Compound, Case, Method, Result
isolated Y⁰–Hg⁰ atom pair, most stable electronic state found, scalar-relativistic r2SCAN, highest occupied molecular orbital energy at a separation of 1.4 Å -3.90 eV; highest occupied molecular orbital energy at a separation of 1.5 Å -3.96 eV; highest occupied molecular orbital energy at a separation of 1.6 Å -3.96 eV; highest occupied molecular orbital energy at a separation of 1.8 Å -3.82 eV; highest occupied molecular orbital energy at a separation of 2 Å -3.62 eV; highest occupied molecular orbital energy at a separation of 2.2 Å -3.48 eV
isolated Se⁰–Y⁰ atom pair, most stable electronic state found, scalar-relativistic r2SCAN, highest occupied molecular orbital energy at a separation of 0.7 Å -3.72 eV; highest occupied molecular orbital energy at a separation of 0.8 Å -3.21 eV; highest occupied molecular orbital energy at a separation of 0.9 Å -2.68 eV; highest occupied molecular orbital energy at a separation of 1 Å -3.30 eV; highest occupied molecular orbital energy at a separation of 1.1 Å -3.42 eV; highest occupied molecular orbital energy at a separation of 1.2 Å -3.17 eV
isolated Lu⁰–W⁰ atom pair, most stable electronic state found, scalar-relativistic r2SCAN, highest occupied molecular orbital energy at a separation of 1.5 Å -3.16 eV; highest occupied molecular orbital energy at a separation of 1.6 Å -2.88 eV; highest occupied molecular orbital energy at a separation of 1.8 Å -3.77 eV; highest occupied molecular orbital energy at a separation of 2 Å -3.66 eV; highest occupied molecular orbital energy at a separation of 2.2 Å -3.36 eV
isolated Si⁰–Br⁰ atom pair, most stable electronic state found, scalar-relativistic r2SCAN, highest occupied molecular orbital energy at a separation of 1.1 Å -2.43 eV; highest occupied molecular orbital energy at a separation of 1.2 Å -2.47 eV; highest occupied molecular orbital energy at a separation of 1.3 Å -2.58 eV; highest occupied molecular orbital energy at a separation of 1.4 Å -2.74 eV; highest occupied molecular orbital energy at a separation of 1.5 Å -2.93 eV; highest occupied molecular orbital energy at a separation of 1.6 Å -3.14 eV
isolated He⁰–Bi⁰ atom pair, most stable electronic state found, scalar-relativistic r2SCAN, highest occupied molecular orbital energy at a separation of 0.8 Å -5.26 eV; highest occupied molecular orbital energy at a separation of 0.9 Å -5.00 eV; highest occupied molecular orbital energy at a separation of 1 Å -4.81 eV; highest occupied molecular orbital energy at a separation of 1.1 Å -4.67 eV; highest occupied molecular orbital energy at a separation of 1.2 Å -4.55 eV; highest occupied molecular orbital energy at a separation of 1.3 Å -4.46 eV
isolated Ca⁰–Mo⁰ atom pair, most stable electronic state found, scalar-relativistic r2SCAN, highest occupied molecular orbital energy at a separation of 2 Å -3.59 eV; highest occupied molecular orbital energy at a separation of 2.2 Å -3.32 eV; highest occupied molecular orbital energy at a separation of 2.4 Å -2.86 eV; highest occupied molecular orbital energy at a separation of 2.6 Å -3.28 eV; highest occupied molecular orbital energy at a separation of 2.8 Å -3.35 eV
isolated Zn⁰–Sn⁰ atom pair, most stable electronic state found, scalar-relativistic r2SCAN, highest occupied molecular orbital energy at a separation of 0.3 Å -3.47 eV; highest occupied molecular orbital energy at a separation of 0.35 Å -1.60 eV; highest occupied molecular orbital energy at a separation of 0.4 Å -4.68 eV; highest occupied molecular orbital energy at a separation of 0.45 Å -7.13 eV; highest occupied molecular orbital energy at a separation of 0.5 Å -6.93 eV; highest occupied molecular orbital energy at a separation of 0.6 Å -6.34 eV
an isolated pair of neutral Cl and Hf atoms, lowest electronic state found, scalar-relativistic r2SCAN, highest occupied molecular orbital energy at a separation of 0.7 Å -3.57 eV; highest occupied molecular orbital energy at a separation of 0.8 Å -3.81 eV; highest occupied molecular orbital energy at a separation of 0.9 Å -3.75 eV; highest occupied molecular orbital energy at a separation of 1 Å -3.95 eV; highest occupied molecular orbital energy at a separation of 1.1 Å -4.01 eV; highest occupied molecular orbital energy at a separation of 1.2 Å -3.91 eV
isolated Sc⁰–Zr⁰ atom pair, most stable electronic state found, scalar-relativistic r2SCAN, highest occupied molecular orbital energy at a separation of 0.6 Å -4.98 eV; highest occupied molecular orbital energy at a separation of 0.7 Å -4.29 eV; highest occupied molecular orbital energy at a separation of 0.8 Å -5.14 eV; highest occupied molecular orbital energy at a separation of 0.9 Å -4.51 eV; highest occupied molecular orbital energy at a separation of 1 Å -3.94 eV; highest occupied molecular orbital energy at a separation of 1.1 Å -3.73 eV
an isolated pair of neutral B and I atoms, lowest electronic state found, scalar-relativistic r2SCAN, highest occupied molecular orbital energy at a separation of 1.1 Å -3.43 eV; highest occupied molecular orbital energy at a separation of 1.2 Å -3.74 eV; highest occupied molecular orbital energy at a separation of 1.3 Å -3.98 eV; highest occupied molecular orbital energy at a separation of 1.4 Å -4.19 eV; highest occupied molecular orbital energy at a separation of 1.5 Å -4.41 eV; highest occupied molecular orbital energy at a separation of 1.6 Å -4.66 eV
an isolated pair of neutral Kr and Pb atoms, lowest electronic state found, scalar-relativistic r2SCAN, highest occupied molecular orbital energy at a separation of 2.4 Å -3.76 eV; highest occupied molecular orbital energy at a separation of 2.6 Å -3.84 eV; highest occupied molecular orbital energy at a separation of 2.8 Å -3.93 eV; highest occupied molecular orbital energy at a separation of 3 Å -3.99 eV; highest occupied molecular orbital energy at a separation of 3.25 Å -4.06 eV
an isolated pair of neutral Nb and Xe atoms, lowest electronic state found, scalar-relativistic r2SCAN, highest occupied molecular orbital energy at a separation of 2.4 Å -3.21 eV; highest occupied molecular orbital energy at a separation of 2.6 Å -3.22 eV; highest occupied molecular orbital energy at a separation of 2.8 Å -3.26 eV; highest occupied molecular orbital energy at a separation of 3 Å -3.32 eV